Calculated properties

orthorhombic HfPbO3 (Pbam, no. 55)
functional: SevenNet-l3i5 (machine-learned potential)
formation energy from the elements: -2.58 eV per atom

monoclinic Mo3TaSe8 (Cm, no. 8)
functional: DFT-LDA
remark: doubtful: it includes the strain energy of another functional's geometry
formation energy from the elements: -0.74 eV per atom

monoclinic Nb2ScYO8 (P2, no. 3)
functional: MS2
remark: doubtful: it includes the strain energy of another functional's geometry
formation energy from the elements: -3.21 eV per atom

orthorhombic AlScB10N12 (Imm2, no. 44)
functional: DFT (PBEsol)
remark: doubtful: it includes the strain energy of another functional's geometry
formation energy from the elements: -1.08 eV per atom

orthorhombic PtSnS4 (Imma, no. 74)
functional: DFT-LDA
remark: doubtful: it includes the strain energy of another functional's geometry
formation energy from the elements: -0.53 eV per atom

chalcopyrite SnMgAs2
functional: DFT-LDA
remark: doubtful: it includes the strain energy of another functional's geometry
formation energy from the elements: -0.28 eV per atom

monoclinic MoWO6 (Pc, no. 7)
functional: RPBE
remark: doubtful: it includes the strain energy of another functional's geometry
formation energy from the elements: -1.95 eV per atom

tetragonal TiHfMg2O6 (P4/mmm, no. 123)
functional: LAK
remark: doubtful: it includes the strain energy of another functional's geometry
formation energy from the elements: -2.82 eV per atom